Q: What does HISS give for an Y-for-In substitution (YIn) in bixbyite In₂O₃ (space group Ia3̄, no. 206) (In site, CN = 6 (O), d_avg = 2.19 Å, M = 1 μB (q = +1), 0 μB (q = 0)) (remark: such values missed their lab check)?
A: The vertical emission energy for radiative capture of an electron by the defect in charge state +1 is 1.52 eV.

Q: What does HSE06 ΔSCF on r²SCAN+rVV10 geometries give for a Si atom (in Cl3Si; bonded to 3 Cl, and to N of the surface) of the adsorbed product of the step Si2Cl6 → SiCl3* + SiCl3* (SiCl3 = trichlorosilyl) on bare AlN (101̄0) substrate (1.08 nm⁻² coverage) (remark: its lab check passed, but had no case like this; the product may have lower forms)?
A: The Si 2p3/2 BE (vs. E_vac of the adsorbate-free surface, one-point calibration to experiment) is 108.41 eV.

Q: What does DFT (r2SCAN) give for an O atom (bonded to 4 In; 2.76 Å from the defect) (the lower in shift of 2 such) at an O vacancy holding one H (charge +1; as H on metal; the missing O was bonded to 4 In; nearest metals In at 2.0 Å, In at 2.2 Å, In at 2.4 Å, In at 2.6 Å and In at 3.3 Å) in amorphous In-Ga oxide (In:Ga = 3:1) (remark: not checked against measurements; a learned potential made the glass; without the cell's charged background, about 0.2 eV higher per unit of positive charge; with the core hole its sign may differ)?
A: The initial-state O 1s core-level binding energy shift relative to the O average in the defect-free film is -0.27 eV and the initial-state oxygen 1s core-electron binding energy minus that of the same atom without the defect is 0.03 eV.

Task: estimate the DFT (r2SCAN) result for a free-standing (010) slab, 3.09 nm thick, of TiSi₂ (space group Fddd, no. 70) ([100] transport at 300 K, thickness of 45 atomic layers, both outermost layers Si, each 0.72 Å from the subsurface Ti layer as cut, lattice parameters ordered a < b < c) (remark: not checked against measurements).
Answer: ballistic electrical conductance per unit transverse length 23.5 G₀/nm, G_ballistic/A 0.589 ×10¹⁵ S/m², bulk-normalized ballistic conductance per area 0.880 and fraction of bulk conductivity at the same constant scattering time 0.691

Task: estimate the B3LYP-D4/C-PCM result for the wet-etch intermediate for aqueous cleavage of the Si-N bond in SiH(OH)₂-NHSiH₃, a cluster representing silicon nitride, by H₂PO₄⁻ (3 further explicit waters, etchant at 1 mol/L, associative path; at this point: adduct).
Answer: r(Si–N_leaving) 2.080 Å

Task: estimate the DD-PBE0 on HSE06 geometries result for the Al–Mn complex (AlGa–MnGa) in wurtzite GaN (space group P6₃mc, no. 186) (charge -1, spin 5/2, about C1 symmetry, nucleus: Ga with 4 N at 1.91 to 1.96 Å, 3.19 Å from the atom with the most spin) (remark: the isotropic part lacks core polarization).
Answer: isotropic hyperfine parameter a(⁶⁹Ga) 9.30 MHz and ⁶⁹Ga anisotropic hyperfine parameter b (A∥ = a + 2b) 0.61 MHz

Task: estimate the r²SCAN+rVV10 result for iron cluster (n = 5) on a bare TaC(100) substrate (lowest-energy structure found, unreacted with the surface) (remark: this method missed its lab check; its magnetic state differs between methods).
Answer: energy released per atom when isolated adatoms aggregate into the cluster (positive if exothermic) 0.73 eV, detachment energy of one atom to an isolated adatom 0.77 eV, E_form per atom (vs. bulk metal) 0.97 eV, average energy per atom needed to remove all atoms of the cluster from the surface to vacuum as free atoms 3.92 eV and energy required to break up into separate 3- and 2-atom clusters on the surface 1.47 eV

Task: estimate the rev-vdW-DF2 result for an antiparallel bilayer of WSi2N4 on MoSi2N4 sliding from AbBcBbA BaAcAaB to AbBcBbA CbBaBbC stacking (bottom-up stacking notation, uppercase anions, strained into a commensurate 1×1 cell) (remark: not checked against measurements).
Answer: peak interlayer shear stress (out of AbBcBbA BaAcAaB stacking) 1104 MPa

Q: What does rev-vdW-DF2//r²SCAN+rVV10 give for the removal of one surface atom as H2O(g) on α-MoO₃(010) (initially bare) at a coverage of 7.0 HF/nm² (1.29 nm^2 surface supercell) (remark: not checked against measurements; a rebuilt layer, which a real surface needn't reach; an upper bound; the slab may be too thin)?
A: The removal energy of the most easily removed site found, with surface species providing any ligands is 0.87 eV.

Q: What does r²SCAN ΔSCF on r²SCAN+rVV10 geometries give for a surface Cu atom (bonded to 9 Cu, and to Si of the adsorbate; 0.1 Å above the adsorbate-free surface's top heavy atom; one of 3 alike) beside the adsorbed product of the step SiHMe3 → SiMe3* + H* on bare Cu(111) (coverage 1.14 per nm²) (remark: its lab check passed, but had no case like this; the product may have lower forms)?
A: The Cu 2p3/2 binding energy (referenced to the Fermi level, calibrated to one measured line) is 932.72 eV, the copper 2p3/2 core-electron binding energy shift (ΔCEBE) from the same level in the substrate is -0.08 eV, the initial-state contribution to the substrate-referenced copper 2p3/2 binding-energy shift is -0.09 eV and the final-state contribution to the Cu 2p3/2 core-level shift relative to the substrate peak is 0.01 eV.

Task: estimate the RPBE on rescaled r²SCAN geometries result for interstitial F in Mo2C (space group Pbcn) (most stable site, F taken from F2 gas) (remark: not checked against measurements).
Answer: E_sol (no ZPE) 1.12 eV and impurity solution energy after r2SCAN zero-point correction 1.14 eV

Task: estimate the DFT (r2SCAN) result for a Pd interstitial defect (Pdᵢ) in rhombohedral TiBaO₃ (remark: the spin is unsure; a lower state may be missing).
Answer: number of unpaired electrons (q = +4) 2, number of unpaired electrons (q = +3) 1, number of unpaired electrons (q = +2) 0.0, number of unpaired electrons (q = +1) 1, number of unpaired electrons (q = 0) 0.0 and m_loc(Pd), q = +4, PAW-sphere projection 0.37 μB

Task: estimate the RPBE result for Ni substituting for Mo at the coincidence interface of tetragonal MoSi₂(110) with Ti-terminated TiN(111) (1 solute per 0.71 nm², 4:9 surface unit cell match, twist angle 0.1°, TiN strain 0.9% and 0.6%) (remark: the same calculation in r2SCAN missed its lab check; an idealized interface, with no sites tried inside the TiN; the conductor would break within itself first).
Answer: effect of solute on work of separation, per solute atom, Rice-Wang (positive = cohesion-enhancing, negative = embrittling), TiN-side fracture surface carrying the solute 1.50 eV

Q: What does r²SCAN+rVV10 give for phosphorus-substituted Al₀.₇₅Sc₀.₂₅N in the layered hexagonal structure held planar, with 2.08% of anion sites occupied by P (fully relaxed Al₃₆Sc₁₂PN₄₇ supercell, one special quasi-random structure) (remark: not checked against measurements)?
A: The cell parameter a is 3.402 Å and the c is 4.303 Å.

Q: What does B3LYP-D4/C-PCM with no outer waters give for [HfCl₃(H₂O)₄]+ in aqueous media (pentagonal bipyramidal, S = 0)?
A: The d_min(Hf–Cl) is 2.449 Å, the maximum Hf–Cl bond length is 2.486 Å, the shortest Hf–OH2 bond length is 2.221 Å and the maximum Hf–O(water) bond length is 2.285 Å.

Task: estimate the HSE06 ΔSCF on r²SCAN+rVV10 geometries result for a C atom (bonded to H, N and C, and to C of the surface; one of 2 alike) of intact adsorbed pyridine on bare (112̄0) face of 4H-SiC (0.93 nm⁻² coverage).
Answer: C 1s BE (vs. E_vac of the adsorbate-free surface, one-point calibration to experiment) 291.07 eV and carbon 1s core-electron binding energy shift (ΔCEBE) from the same level in the substrate 3.17 eV

Q: What does DFT (r2SCAN) give for Ag→Ir substitution (Ag in place of Ir) at the Σ3 (111)[11̄0] symmetric tilt GB in CsCl-structure IrAl (Γ = 1/0.62 atoms/nm²) (remark: not checked against measurements; the fracture surfaces are metastable; the host has moments that may be an artifact)?
A: The solute-induced change in the work of separation per solute atom in the Rice-Wang model, lowest-energy site on either fracture surface (negative = embrittling) is -2.12 eV, the change in work of separation per unit area (solute at its most stable site on either fracture surface) is -0.55 J/m² and the solute segregation energy to the free surface of IrAl, substitutional bulk reference, most favourable site on either fracture surface (negative favours segregation) is -3.06 eV.

Q: What does ωB97M-V//ωB97X-D3(BJ) give for the reactant complex of the gas-phase abstraction Cu(Me-amd) + O → Cu(CH3NC(CH2)NCH3) + OH (triplet; Me-amd: N,N'-dimethylacetamidinate) (remark: not checked against measurements)?
A: The H(298 K) − ΣH(free reactants, 298 K) is -248.4 kJ mol⁻¹.

Q: What does r²SCAN on r²SCAN+rVV10 geometries give for an O atom (bonded to C and Ti; accepting 2 H bonds from O; one of 4 alike) of intact adsorbed Ti(OMe)4 on hydroxylated α-Al₂O₃(0001) surface with 15.3 bridging OH groups per nm² (0.73 nm⁻² coverage)?
A: The ground-state partial charge on O from Bader analysis is -1.18 e, the final-state Bader charge of O, including the core-hole charge is -0.71 e, the ΔN_Bader of the adsorbate (core-hole state minus ground state, overestimates charge transfer) is 0.11 and the range of initial-state O 1s core-level shifts among like atoms (max − min) is 0.22 eV.

Q: What does harmonic transition-state theory on optB88-vdW//rev-vdW-DF2 give for the splitting of surface-bound CH₃CH(CH₃)OH into surface-bound CH₃CH(CH₂)OH and one hydrogen adatom on iridium (111) precovered with methylcyclopentadienyl at an areal density of 1.9 nm⁻² (cell cross-section 1.61 nm^2) (remark: the same calculation in rev-vdW-DF2 missed its lab check on clean surfaces' barriers; any barrier to entering the layer is left out; may be too fast, as any rise to the separated fragments isn't counted)?
A: The log10(sr) at 300 °C, with sr the reactive sticking coefficient without blocking by the layer is -4.9.

Q: What does PBEsol with a finer k-mesh on r²SCAN+rVV10 geometries give for a shorted capacitor of wurtzite Al0.67Sc0.33N (0001) on Mo(110) and under Ru(0001) (8 cation planes thick, ordered alloy with zigzag chains of the rarer cation, bcc Mo and hcp Ru strained to fit the film, abrupt single-domain model, polarized toward the top interface) (remark: the same calculation in HSE06 missed its lab check)?
A: The electron Schottky barrier height with polarization pointing away from the interface is 0.84 eV, the n-type Schottky barrier with polarisation pointing towards the interface is 1.34 eV, the hole Schottky barrier height with polarization pointing away from the interface is 2.03 eV and the hole injection barrier at the electrode to which the polarization points is 1.53 eV.

Q: What does r²SCAN+rVV10 give for a surface Si atom (bonded to 3 N, and to Cl of the adsorbate; 0.4 Å above the adsorbate-free surface's top heavy atom) beside reacted SiH2Cl2 (split into ClH2Si (on N) and Cl (on Si)) on bare β-Si3N4(10-10) (coverage 0.76 per nm²) (remark: other products may be lower)?
A: The shortest Si-N bond distance is 1.69 Å, the largest bonded Si–N distance is 1.76 Å and the substrate–adsorbate bond distance d(Si–Cl) is 2.04 Å.

Task: estimate the RPBE on r²SCAN+rVV10 geometries result for a shorted capacitor of tetragonal (P4mm) PbZr0.5Ti0.5O3 (001) between Rh(001) electrodes (16 cation planes thick, ending in (Zr,Ti)O2 below and PbO above, ordered alloy, fcc Rh strained to fit the film, single domain, at the top electrode) (remark: the same calculation in r2SCAN+rVV10 missed its lab check; the electrode is strained by up to 6.0%; an interface reacted; includes any change in the interface's bonding).
Answer: change in electron Schottky barrier height on polarization reversal (P away from minus toward the electrode) 0.00 eV

Task: estimate the r²SCAN+rVV10 result for one Ne atom in glassy Al₃O₃N (at rest in the deepest energy well of a single cell, centered 2.2 Å from the closest atom of the undisturbed matrix, with a closest contact of 2.36 Å between Ne and O) (remark: a learned potential made the glass).
Answer: highest harmonic vibrational wavenumber of the guest in the rigid glass 320 cm^-1, 2nd highest harmonic frequency of the guest (host atoms fixed) 130 cm^-1 and 3rd highest harmonic frequency from the guest-only partial Hessian 100 cm^-1

Task: estimate the HSE06 ΔSCF on r²SCAN+rVV10 geometries result for a Sn atom (bonded to 4 N, and to 2 O of the surface) of intact adsorbed Sn(NMe2)4 on bare monoclinic HfO2(-111) (coverage 0.76 per nm²) (remark: not checked against measurements).
Answer: Sn 3d5/2 BE shift referenced to Sn bonded to 4 N in the free tetrakis(dimethylamino)tin molecule -0.38 eV

Q: What does ωB97X-D3(BJ) give for gaseous Zr(NMe2)3(O2CH)⁺ (doublet, cation of: tris(dimethylamido)(formato)zirconium)?
A: The minimum Zr–N distance between central atom and ligand is 1.979 Å, the longest center-to-ligand Zr–N distance is 2.273 Å, the minimum Zr–O distance between central atom and ligand is 2.209 Å, the longest center-to-ligand Zr–O distance is 2.220 Å, the smallest angle subtended at zirconium by two bonded nitrogen atoms is 95 deg and the θ_max(N–Zr–N) is 117 deg.

Q: What does r²SCAN+rVV10 give for one N2 molecule in amorphous SnO2 (at one cell's lowest site, centred 2.63 Å from the nearest atom of the undisturbed glass, closest contact N to O 2.61 Å) (remark: not checked against measurements; a learned potential made the glass; for the intact gas, which may also react with the glass)?
A: The solution energy (relative to the free gas, negative if bound) is -0.06 eV and the solution-energy zero-point correction ΔE_ZPE is 0.05 eV.

Task: estimate the r²SCAN-D4//ωB97X-D3(BJ) result for gaseous Ni(SiCl3)(tmeda)Cl (tmeda: tetramethylethylenediamine) (remark: a ground state's spin is unsure).
Answer: ΔE(triplet → singlet) -3.6 kJ mol⁻¹

Task: estimate the HSE06-D3(BJ)//r²SCAN+rVV10 result for the ligand transfer F* + AlCl(CH3)2 → CH3* + AlFCl(CH3), which hands CH3 to a top Sc atom (originally bonded to 5 F; already with 1 CH3 in place of as many F) on (100) ScF₃ at the fivefold site (1.62 nm^2 surface supercell) (remark: not checked against measurements).
Answer: adsorption energy of the reactant in the initial state, negative when bound -2.25 eV

Task: estimate the DFT (LDA) result for an anatase TiO₂ supercell of 16 formula units with 1 Er and 1 Ta substituting for Ti (most stable of the configurations tested, unstressed P1 structure, axes as in ideal anatase with a ≤ b, single-domain constant-strain values at 0 K) (remark: the same calculation in r2SCAN+rVV10 missed its lab check; the cell is polar, so this may be a frozen ferroelectric's response).
Answer: Tr(ε_static)/3 48.2, static k-value in the a direction 60.5, zero-frequency dielectric constant for E ∥ b 57.5 and static permittivity parallel to the c axis 26.6

Task: estimate the collision-limit rate theory on PW6B95-D3(BJ)//ωB97X-D3(BJ) result for the protonolysis reaction AlH₂F(g) + H₂(g) → AlH₃(g) + HF(g) (remark: the same calculation in ωB97M-V missed its lab check on rates; no saddle was found, and the real rate may be far lower).
Answer: log10 k∞ at 100 °C (upper limit, k∞ in cm³ molecule⁻¹ s⁻¹) -33.6, log10 k∞ at 200 °C (upper limit, k∞ in cm³ molecule⁻¹ s⁻¹) -28.3, log10 k∞ at 300 °C (upper limit, k∞ in cm³ molecule⁻¹ s⁻¹) -24.9 and log10 k∞ at 400 °C (upper limit, k∞ in cm³ molecule⁻¹ s⁻¹) -22.5

Q: What does r²SCAN ΔSCF on r²SCAN+rVV10 geometries give for a C atom (bonded to 2 H, C and Si) of intact adsorbed (3-aminopropyl)triethoxysilane on pristine molybdenum (110) substrate (0.65 nm⁻² coverage) (remark: its lab check passed, but had no case like this)?
A: The C 1s binding energy (referenced to the Fermi level, calibrated to one measured line) is 284.82 eV.